DFT results

TiCuAl4 in Amm2, orthorhombic; PBEsol; K_0: 113 GPa
RbKZnO2 in I4mm, tetragonal; PBEsol; K_0: 30 GPa
LiTiPtIn in F-43m, cubic; MACE-MPA-0 (machine-learned potential); K_0: 134 GPa
BaSrMoWO8 in I-4m2; LDA+U; K_0: 70 GPa